At the PBEsol level, CsAsCl4 (Cmmm) shows a mean atomic volume of 34 Å3/atom.